Simulation summary

formula; space group; theory; result
CsScBr4; C2/c; r2SCAN+rVV10 shifted to the HSE06 gap; "n at 589 nm along the indicatrix axis 49° from the crystallographic c axis 1.84; n (E ∥ b, λ = 589 nm) 1.87; refractive index at 589 nm for light polarized at 20° to a 1.89"
Ba4PtO6; R-3c; r2SCAN shifted to the HSE06 gap; "refractive index for 589 nm light polarised normal to the c axis 2.15; c-axis refractive index at 589 nm 2.18"
RbAgIBr6; Imm2; r2SCAN+rVV10 shifted to the HSE06 gap; "n (E ∥ a, λ = 589 nm) 1.71; n (E ∥ b, λ = 589 nm) 2.86; c-axis refractive index at 589 nm 3.24"
SrInI3; Cmcm; r2SCAN+rVV10 shifted to the HSE06 gap; "n (E ∥ a, λ = 589 nm) 2.29; n (E ∥ b, λ = 589 nm) 2.25; c-axis refractive index at 589 nm 2.22"
C6H12ClNO3; P2_1; r2SCAN+rVV10 shifted to the HSE06 gap; "refractive index at 589 nm nearly normal to the bc plane 1.60; n (E ∥ b, λ = 589 nm) 1.61; n at 589 nm along the indicatrix axis 5° from the crystallographic c axis 1.68"
K4PoSe; P4/mmm; r2SCAN+rVV10 shifted to the HSE06 gap; "refractive index for 589 nm light polarised normal to the c axis 2.05; c-axis refractive index at 589 nm 2.06"
ScTeI; Pmmn; r2SCAN+rVV10 shifted to the HSE06 gap; "n (E ∥ a, λ = 589 nm) 3.48; n (E ∥ b, λ = 589 nm) 3.55; c-axis refractive index at 589 nm 2.87"
Gd2O2(SO4); C2/c; r2SCAN shifted to the HSE06 gap; "n(589 nm) for E ⊥ bc 1.82; c-axis refractive index at 589 nm 1.87; n (E ∥ b, λ = 589 nm) 1.87"
K2NaAsO4; P2_1/m; r2SCAN shifted to the HSE06 gap; "n (E ∥ b, λ = 589 nm) 1.59; refractive index at 589 nm for light polarized at 27° to a 1.60; n at 589 nm along the indicatrix axis 24° from the crystallographic c axis 1.61"
LiCuSn2Cl6; R3; r2SCAN+rVV10 shifted to the HSE06 gap; "refractive index for 589 nm light polarised normal to the c axis 2.09; c-axis refractive index at 589 nm 2.01"
Y2FeCrO6; P2_1/c; r2SCAN+U shifted to the HSE06 gap; "refractive index at 589 nm approximately along c* 2.19; refractive index at 589 nm for light polarized at 3° to a 2.23; n (E ∥ b, λ = 589 nm) 2.25"
RbAgZnCl4; P2_1/m; r2SCAN+rVV10 shifted to the HSE06 gap; "n (E ∥ b, λ = 589 nm) 1.75; refractive index at 589 nm for light polarized at 43° to a 1.76; n at 589 nm along the indicatrix axis 25° from the crystallographic c axis 1.79"